Calculated properties

With SOGGA, we obtain for RuNi5Cu2 (P-6m2) (at 10 GPa) a volume of 10.6 Å³ per atom.